Calculated properties

Sr3PrMn2O8 (Amm2)
functional: Meep, on r²SCAN
wire-grid polarizer extinction ratio at 248 nm: 15.8 dB
248 nm transmittance as a wire-grid polarizer: 56 %

CrSbO4 (Cmmm)
functional: Meep, on r²SCAN+U with the gap of HSE06
wire-grid polarizer extinction ratio at 248 nm: 4.3 dB
248 nm transmittance as a wire-grid polarizer: 86 %

Li2Ca6Zn (Fmmm)
functional: Meep, on r²SCAN
wire-grid polarizer extinction ratio at 248 nm: 8.4 dB
248 nm transmittance as a wire-grid polarizer: 33 %

LiYSn (P-62m)
functional: Meep, on r²SCAN
wire-grid polarizer extinction ratio at 248 nm: 23.5 dB
248 nm transmittance as a wire-grid polarizer: 44 %

La2ZnFeO6 (R-3), gap: own, wavelength: 248, period: 100, width: 30, height: 150
functional: Meep, on r²SCAN with the gap of VASP's r²SCAN
wire-grid polarizer extinction ratio at 248 nm: 12.2 dB
248 nm transmittance as a wire-grid polarizer: 60 %

Cu2TiTe3 (C2/m)
functional: Meep, on r²SCAN+rVV10
wire-grid polarizer extinction ratio at 248 nm: 39.4 dB
248 nm transmittance as a wire-grid polarizer: 43 %

Ag2CdGeTe3Se (Cm)
functional: Meep, on r²SCAN+rVV10 with the gap of HSE06
wire-grid polarizer extinction ratio at 248 nm: 37.1 dB
248 nm transmittance as a wire-grid polarizer: 43 %

Ta2MnAl3 (R-3m), gap: HSE06, wavelength: 248, period: 100, width: 30, height: 150
functional: an index that was given by hand
remark: with an index that was given by hand
wire-grid polarizer extinction ratio at 248 nm: 26.9 dB
248 nm transmittance as a wire-grid polarizer: 50 %
index of refraction of the film at 248 nm: 1.69
k (film, λ = 248 nm): 2.71

SnIrTe (P21/c)
functional: Meep, on r²SCAN+rVV10 with the gap of HSE06
wire-grid polarizer extinction ratio at 248 nm: 34.6 dB
248 nm transmittance as a wire-grid polarizer: 48 %

Sc4S3 (Cmmm)
functional: Meep, on r²SCAN
wire-grid polarizer extinction ratio at 248 nm: 20.3 dB
248 nm transmittance as a wire-grid polarizer: 48 %

Ba3Ir2O9 (R-3c)
functional: Meep, on r²SCAN with the gap of HSE06
wire-grid polarizer extinction ratio at 248 nm: 7.8 dB
248 nm transmittance as a wire-grid polarizer: 64 %

Sr2GeTe2S2 (P21/m)
functional: Meep, on r²SCAN+rVV10 with the gap of HSE06
wire-grid polarizer extinction ratio at 248 nm: 42.5 dB
248 nm transmittance as a wire-grid polarizer: 38 %

MgNi2Ge2 (I4/mmm)
functional: Meep, on r²SCAN
wire-grid polarizer extinction ratio at 248 nm: 24.2 dB
248 nm transmittance as a wire-grid polarizer: 45 %

FeCoAl4 (P4/mmm)
functional: Meep, on r²SCAN
wire-grid polarizer extinction ratio at 248 nm: 34.1 dB
248 nm transmittance as a wire-grid polarizer: 50 %

Y3Pd2Au3 (P-62m)
functional: Meep, on r²SCAN
wire-grid polarizer extinction ratio at 248 nm: 24.6 dB
248 nm transmittance as a wire-grid polarizer: 44 %

perovskite Mn2CrSbO6
functional: Meep, on r²SCAN+U with the gap of HSE06
wire-grid polarizer extinction ratio at 248 nm: 5.5 dB
248 nm transmittance as a wire-grid polarizer: 82 %

HoMn6Sn6 (P6/mmm)
functional: Meep, on r²SCAN
wire-grid polarizer extinction ratio at 248 nm: 28.3 dB
248 nm transmittance as a wire-grid polarizer: 49 %

Cu2MgIn2S5 (Cm)
functional: Meep, on r²SCAN with the gap of HSE06
wire-grid polarizer extinction ratio at 248 nm: 20.3 dB
248 nm transmittance as a wire-grid polarizer: 52 %

NaBa2O (Cmme)
functional: Meep, on r²SCAN+rVV10
wire-grid polarizer extinction ratio at 248 nm: 3.2 dB
248 nm transmittance as a wire-grid polarizer: 39 %

LiNpSb2 (P4/nmm)
functional: Meep, on r²SCAN
wire-grid polarizer extinction ratio at 248 nm: 29.5 dB
248 nm transmittance as a wire-grid polarizer: 46 %

NiSn (P6/mmm)
functional: Meep, on r²SCAN
wire-grid polarizer extinction ratio at 248 nm: 28.9 dB
248 nm transmittance as a wire-grid polarizer: 48 %

Ag4Hg (I4/m)
functional: Meep, on r²SCAN
wire-grid polarizer extinction ratio at 248 nm: 12.4 dB
248 nm transmittance as a wire-grid polarizer: 37 %

Cu11V6O26 (P-1), gap: own, wavelength: 248, period: 100, width: 30, height: 150
functional: Meep, on r²SCAN+U
wire-grid polarizer extinction ratio at 248 nm: 25.5 dB
248 nm transmittance as a wire-grid polarizer: 48 %

Ba2LaPt (P4/nmm), gap: HSE06, wavelength: 248, period: 100, width: 30, height: 150
functional: Meep, on r²SCAN
wire-grid polarizer extinction ratio at 248 nm: 12.3 dB
248 nm transmittance as a wire-grid polarizer: 37 %